## short-circuited thin-film capacitor of (001)-oriented P4mm PbTiO3 contacted by the RuO2 planes of two SrRuO3(001) electrodes, 17 cation planes, PbO termination, cubic perovskite SrRuO3 electrodes adopting the film's in-plane lattice, abrupt single-domain model, Ca occupying all terminal cation sites at the top interface, polarization vector pointing into the top interface
r2SCAN+rVV10 results
remark: not checked against measurements; sensitive to spin; a band edge is near the Fermi level in r2SCAN+rVV10, so carriers may spill into the film; a band edge is near the Fermi level in r2SCAN+rVV10, so carriers may spill into the film in the reference capacitor
shift of the top interface's electron barrier from the stoichiometric interface's: -0.05 eV

## AlI3 on the Al/Sc-terminated (111) surface of Al3Sc at an initial Cl coverage of 8.6 atoms nm⁻², surface cell area 1.16 nm²
rev-vdW-DF2 results
remark: this method missed its lab check on clean surfaces
adsorption energy (negative if bound): -0.73 eV

## theta-Al2O3, O-site N neighboring O-site N, charge -1, spin 1/2, on the O site with 3 Al at a mean 1.79 Å and the O site with 3 Al at a mean 1.79 Å, about C2h symmetry, nucleus: Al with 1 N at 1.85 Å and 5 O at 1.90 to 2.05 Å, 1.85 Å from the atom with the most spin, mean of 2 alike
HSE06 results
remark: this charge is never the stable one; the isotropic part lacks core polarization
principal ²⁷Al hyperfine value (smallest in size): -19.3 MHz
principal ²⁷Al hyperfine value (middle in size): -19.5 MHz
principal ²⁷Al hyperfine value (largest in size): -21.4 MHz

## beta-Ga2O3 (C2/m), oxygen divacancy, charge +1, spin 1/2, on the O site with 3 Ga at a mean 1.91 Å and the O site with 3 Ga at a mean 1.87 Å, about C1 symmetry, nucleus: O with 3 Ga at 1.85 to 1.95 Å, 1.9 Å from the atom with the most spin
HSE06 results
remark: this charge is never the stable one
isotropic ¹⁷O hyperfine coupling a: -22.8 MHz
axial ¹⁷O hyperfine coupling b (A∥ = a + 2b): -6.11 MHz
quadrupole coupling eQVzz/h of ¹⁷O: 6.88 MHz
field-gradient asymmetry η: 0.12
net spin on the atom (in its Voronoi cell): 0.038 electrons
net s spin on the atom (in its PAW sphere): 0.003 electrons

## NbCl5 adsorbed at the bare (-111) face of monoclinic HfO2, molecularly adsorbed at 0.76 per nm²
r2SCAN+rVV10 results
remark: at best metastable, as a reacted form is lower in r2SCAN+rVV10
shortest bond from adsorbate Cl to surface Hf: 2.68 Å
shortest bond from adsorbate Nb to surface O: 1.86 Å
largest change in Nb-Cl bond length on adsorption: 0.216 Å

## initially clean Mo(110) with 1.2 S atoms added per nm², recoil ejection of S from the surface, outermost surface S, 4-fold coordinated to Mo, kicked straight out along the normal, lateral cell area 0.84 nm², 0 K
r2SCAN molecular dynamics results
remark: not checked against measurements
outward kinetic energy left to the S once it has escaped (estimated after a recoil of 6.759 eV): 0.15 eV
outward kinetic energy left to the S once it has escaped (estimated after a recoil of 9.159 eV): 2.68 eV

## gas-phase ion-pair formation e⁻ + TaCl2(NMe2) → TaCl2⁻ + NMe2⁺ (rearranged) + e⁻
ωB97M-V//ωB97X-D3(BJ) results
remark: not checked against measurements; a ground state's spin is unsure; spin-contaminated
thermochemical threshold energy at 0 K: 8.16 eV

## gaseous NF3, name: nitrogen trifluoride
binary-encounter-Bethe (BEB) theory on G0W0 levels//ωB97X-D3(BJ) results
remark: not checked against measurements
total electron-impact ionization cross section at 200 eV: 4.83 Å²
total electron-impact ionization cross section at 500 eV: 3.26 Å²
total electron-impact ionization cross section at 1000 eV: 2.10 Å²

## amorphous In-Ga-Zn oxide (In:Ga:Zn = 2:1:1), O atom (bonded to 2 In and 1 Zn; 3.46 Å from the defect) at an O vacancy with one H 2.1 Å away (charge -1; as H on metal; the missing O was bonded to 2 In and 1 Ga; the metals nearest to the vacant site are Ga at 1.5 Å, In at 1.7 Å, In at 2.3 Å, Ga at 3.8 Å and In at 3.9 Å)
HSE06 on r2SCAN geometries results
remark: such values missed their lab check; a learned potential made the glass; metals trap two of the electrons, and in HSE06 such forms are almost never as stable as charge +1; the sign means little, as η is near 1
quadrupole coupling C_Q of ¹⁷O: -4.06 MHz

## the reaction HCOOH* → COOH* + H* on Ir(211) precovered with 1.6 acac per nm², 1.82 nm² cell, acac: acetylacetonate
harmonic transition-state theory on r2SCAN+rVV10//rev-vdW-DF2 results
remark: the same calculation in rev-vdW-DF2 missed its lab check on clean surfaces' barriers; the layer rearranges into a lower form than its reference; the layer has a lower arrangement that the search missed; counts from the reactant's rearranged layer; the top may be too high, as its layer is in a higher form than the reactant's; the search may have missed a lower arrangement of the layer
log10 of the forward rate constant in s⁻¹ (200 °C): 10.7
log10 of the forward rate constant in s⁻¹ (300 °C): 11.0
log10 of the forward rate constant in s⁻¹ (400 °C): 11.2

## atomic O on the ferromagnetic Ni(100) surface, 1.8 O atoms/nm², most stable site
rev-vdW-DF2 results
vibrational frequency of O in the fixed host (lowest of three modes): 331 cm⁻¹
vibrational frequency of O in the fixed host (middle of three modes): 337 cm⁻¹
vibrational frequency of O in the fixed host (highest of three modes): 358 cm⁻¹

## C vacancy with added 4 H near the interface of SiO2 on the polar faces of 4H-SiC, 3.8 Å deep in 4H-SiC, interface 1, Si-face (0001) 4H-SiC/SiO2
HSE06 results
remark: one site in one model; this method missed its lab check
isotropic Si-29 hyperfine coupling of the atom with the most spin (charge state +1): -18.6 MHz

## reaction CuI* → Cu* + I* on Al-terminated θ-CuAl2(001) precovered with 19.2 H per nm², surface cell area 1.46 nm²
optB88-vdW//rev-vdW-DF2 results
remark: this method puts whole depositions too far uphill; the layer rearranges into a higher form than its reference, and a lower one may exist
reaction energy (each species adsorbed separately): 0.02 eV

## amorphous indium gallium zinc oxide with an atomic ratio of In:Ga:Zn = 3:1:1, O atom (bonded to 2 In, 1 Ga and 1 Zn; 3.57 Å from the defect) at interstitial H (charge -1; as a hydroxyl; nearest metals Zn at 2.6 Å, In at 2.9 Å, In at 2.9 Å, Ga at 3.0 Å and In at 3.1 Å)
r²SCAN results
remark: not checked against measurements; a learned potential made the glass; it may ionize in a larger cell; metals trap two of the electrons, and in HSE06 such forms are almost never as stable as charge +1; without the cell's charged background, about 0.2 eV higher per unit of positive charge; with the core hole its sign may differ
initial-state O 1s binding-energy shift (relative to its element's mean in the defect-free film): 0.05 eV
initial-state O 1s binding-energy shift (relative to the same atom without the defect): 0.00 eV

## an O vacancy with added H and F near the interface of GeO2 on Ge(001), 0.4 Å into the amorphous GeO2 from interface 1
TASK results
remark: one site in one model; one charge is only metastable; the same calculation in HSE06 missed its lab check
transition level above valence band of Ge (+2/+1): 1.01 eV
transition level above valence band of Ge (+2/0): -0.27 eV
transition level above valence band of Ge (+1/0): -1.55 eV

## amorphous HfO2 on amorphous Al2O3, Al atom (bonded to 3 O at 1.78 to 1.83 Å and 1 Al at 2.66 Å; 1.5 Å from the defect's centre; 4.7 Å into the amorphous Al2O3 from the interface) at an O vacancy (charge 0; 5.1 Å into the amorphous Al2O3 from the interface) in a stack
r2SCAN ΔSCF on HSE06 geometries results
remark: atoms' shifts narrowly missed their lab check; one small model of the interface; the frozen core made Al's shifts 12% off in test molecules
core-level Al 2p binding-energy shift (relative to the same atom without the defect): -0.97 eV

## gallium aluminum phosphide Ga3AlP4 (P-43m), Ga-site Pb, ordered phase of the alloy
r2SCAN with HSE06 band edges results
remark: this method missed its lab check
highest stable charge: 1 e
lowest stable charge: -1 e

## am-InGaZnO4, Ga atom (bonded to 4 O; 3.91 Å from the defect) at an O vacancy with one H 2.2 Å away (charge -1; as H on metal; the missing O was bonded to 1 Ga and 2 Zn; the metals nearest to the vacant site are Zn at 1.6 Å, Ga at 1.7 Å, Zn at 1.7 Å, Zn at 2.7 Å and Zn at 3.3 Å)
HSE06 on r2SCAN geometries results
remark: such values missed their lab check; a learned potential made the glass; it may ionize in a larger cell; metals trap two of the electrons, and in HSE06 such forms are almost never as stable as charge +1
quadrupole coupling C_Q of ⁷¹Ga: -22.2 MHz

## WO3 in non-crystalline form, reaction W-O + H2 → W-H + H-O of one molecule with one W-O bond, at one typical W–O bond of length 1.69 Å, with 5 O on the attacked W and 1 W on the leaving O
rev-vdW-DF2 on r2SCAN+rVV10 geometries results
remark: not checked against measurements; a learned potential made the glass; its cells are open ones, with large voids; the search is unsure in glasses with a metal
energy of the molecule beside the bond before it reacts (relative to the free gas and the empty glass): -0.05 eV

## Al(CH3CH(CH2)CH3)3Cl* → Al(CH3CH(CH2)CH3)2Cl* + CH3CH(CH2)CH3* on the Al-terminated NiAl(100) surface
r2SCAN+rVV10//rev-vdW-DF2 results
remark: the same calculation in rev-vdW-DF2 missed its lab check
activation barrier from the adsorbed reactant: 0.48 eV

## S_O defect near the amorphous HfO2/1L MoS2 interface, at a depth of 0.9 Å in amorphous HfO2 from interface 2, 3-fold coordinated by Hf
r2SCAN+rVV10 results
remark: one site in one model; shallow levels aren't counted; a nearby site is lower; a lower state of another sort isn't counted; includes a wider rearrangement of the stack; a more oxidized form may be more stable
stable charge with the Fermi level at the VBM of monolayer MoS2: 6 e
stable charge with the Fermi level at the CBM of monolayer MoS2: 0.00 e

## Zr-segregated Mo(001)/TiN(001) coincidence interface, solute replacing Mo, d = 1.2 Å from the interface plane, solute density 1/0.79 nm⁻², coincidence cell 8:9, twist 45°, ε(TiN) = -0.7%, -0.7%
r²SCAN results
remark: not checked against measurements; an idealized interface, with no sites tried inside the TiN
segregation energy from a substitutional site in bulk Mo (negative if bound): -0.71 eV

## 3-atom Ta cluster on TiN(111) capped by 1 ML NH occupying the N sites of the following layer, lowest-energy configuration found, surface reaction allowed
RPBE results
remark: the same calculation in r2SCAN+rVV10 missed its lab check; it reacts with the surface, and a lower structure may well be missing; an idealized termination
binding energy per atom against isolated adatoms (positive if bound): -0.06 eV
energy per atom relative to the bulk metal: -0.02 eV

## gaseous SnCl2(NMe3), name: dichloro(trimethylamine)tin
G0W0@ωB97X-D3(BJ)//ωB97X-D3(BJ) results
binding energy of occupied level 1 (counted from the highest, with levels of like energy grouped): 8.9 eV

## rutile TiO2 (P42/mnm), Mg on Ti's site next to a vacancy of O, charge -1, spin 1/2, about C1 symmetry, nucleus: Mg with 5 O at 1.95 to 2.04 Å, part of the defect, 3.38 Å from the atom with the most spin
r2SCAN on HSE06 geometries results
remark: the isotropic part lacks core polarization
isotropic ²⁵Mg hyperfine coupling a: 0.00 MHz
axial ²⁵Mg hyperfine coupling b (A∥ = a + 2b): -0.07 MHz

## amorphous Ga-Zn mixed oxide with a molar Ga-to-Zn ratio of 1:2, O atom (bonded to 1 Ga and 2 Zn; 3.00 Å from the defect) at an O vacancy (charge 0; the missing O was bonded to 1 Ga and 2 Zn; nearest metals Zn at 1.3 Å, Ga at 1.6 Å, Zn at 1.7 Å, Zn at 3.4 Å and Ga at 3.5 Å)
r²SCAN results
remark: not checked against measurements; a learned potential made the glass; with the core hole its sign may differ
initial-state O 1s binding-energy shift (relative to its element's mean in the defect-free film): -0.20 eV
initial-state O 1s binding-energy shift (relative to the same atom without the defect): -0.06 eV

## 2H-MoSe2 (P63/mmc) with a substitutional Hf_Mo density of 6.7×10²⁰ cm⁻³ (4.17% of the Mo sublattice), layered bulk, neutral dopants in a periodic supercell, undoped r2SCAN+rVV10 lattice parameters, without SOC
r2SCAN on r2SCAN+rVV10 geometries results
remark: not checked against measurements
energy of the conduction valley at 0.25 of the way from K to H relative to the band edge (undoped host): 0.179 eV
change on doping in the energy of the conduction valley at 0.25 of the way from K to H relative to the band edge: 0.006 eV
depth of the valence valley at K below the valence band edge (undoped host): 0.323 eV
change on doping in the depth of the valence valley at K below the valence band edge: -0.091 eV

## indium aluminum arsenide In3AlAs4 (P-43m), interstitial Pd atom, ordered phase of the alloy
r2SCAN+rVV10 with HSE06 band edges results
remark: a lower state may be missing; such peaks were too low in GaN
emission peak if radiative (electron capture at charge +1): 0.70 eV

## 4H-SiC (P63mc), P on C's site next to a vacancy of Si, 4H polytype, charge -3, on the Si site with 4 C at 1.88 to 1.89 Å and the C site with 4 Si at 1.89 Å
r²SCAN results
remark: such values missed their lab check; the frozen core may make Si's shifts 10 to 20% too large
initial-state Si 2p binding-energy shift from the perfect crystal (mean over 3 atoms 2.6 Å from the defect's centre): -1.19 eV
initial-state Si 2p binding-energy shift from the perfect crystal (mean over 6 atoms 3.1 Å from the defect's centre): -1.49 eV
initial-state Si 2p binding-energy shift from the perfect crystal (mean over 3 atoms 3.6 Å from the defect's centre): -1.56 eV

## amorphous In-Ga mixed oxide with a molar In-to-Ga ratio of 3:1, O atom (bonded to 2 In and 1 Ga; 2.58 Å from the defect) at interstitial H (charge -1; as H on metal; nearest metals Ga at 1.7 Å, In at 2.3 Å, Ga at 2.9 Å, Ga at 3.2 Å and In at 3.3 Å)
HSE06 on r2SCAN geometries results
remark: such values missed their lab check; a learned potential made the glass; usually not the lowest form at this charge
quadrupole coupling C_Q of ¹⁷O: 6.23 MHz

## Pd in hcp Ru at the symmetric tilt grain boundary with boundary plane (10-11) and rotation axis [1-210], Ru substitutional site, 1.9 Å off the boundary plane, 1 solute/0.66 nm²
r²SCAN results
remark: this method missed its lab check
segregation energy from a substitutional site in bulk Ru (negative if bound): -0.13 eV

## amorphous In-Zn mixed oxide with a molar In-to-Zn ratio of 2:1, nearest metal to an H on metal at an O vacancy holding two H (charge 0)
LAK ΔSCF on r2SCAN geometries results
remark: not checked against measurements; a learned potential made the glass; some sites aren't minima in HSE06; some sites include a lasting rearrangement of the glass
core-level In 3d binding-energy shift (relative to its element's mean in the defect-free film, mean over 12 sites where that is In): -0.07 eV
core-level In 3d binding-energy shift (relative to its element's mean in the defect-free film, lowest of 12 sites where that is In): -0.59 eV
core-level In 3d binding-energy shift (relative to its element's mean in the defect-free film, highest of 12 sites where that is In): 0.25 eV
scatter (1σ) of the core-level In 3d binding-energy shift (over 12 sites where that is In): 0.28 eV
core-level In 3d binding-energy shift (relative to its element's mean in the defect-free film, mean over the 6 sites where it's bonded to 4 O and 1 H): 0.07 eV
core-level In 3d binding-energy shift (relative to its element's mean in the defect-free film, mean over the 5 sites where it's bonded to 5 O and 1 H): -0.28 eV